The initial uptake of tricarbonyl(2,3-dimethylbutadiene)ruthenium after the inhibitor butanal (100 Pa; a layer with a one-molecule gap in each cell wherever it stays) on adsorbate-free Ru(0001) against non-crystalline Si₃N₄ with 4.3 NH₂ and 4.3 NH per square nanometre (precursor partial pressure 10 Pa) was studied in transition-state theory on r2SCAN+rVV10 (no better than guessing on published processes) (remark: this method missed its lab check on sticking probabilities; first steps on ideal surfaces, not a film's selectivity; one patch of a glass that a learned potential made; the slab has a lower form; this approach missed its lab check on selectivity; uptake on Ru(0001) may be too high), where its log10 of the uptake rate ratio of Ru(0001) to Si₃N₄ at 150 °C equals 17.0, its log10 of the uptake rate ratio of Ru(0001) to Si₃N₄ at 250 °C equals 14.6 and its log10 of the uptake rate ratio of Ru(0001) to Si₃N₄ at 350 °C equals 12.9.